Calculated properties

formula & method & remark & atomic adsorption energy with respect to the isolated atom (negative means binding) [eV] \\
\hline
individual gold atom adsorbed on the (100) surface of copper under an equibiaxial compressive strain of 1.5% & GGA-PBEsol & the same calculation in r2SCAN+rVV10 missed its lab check on metal adatoms & -3.656 \\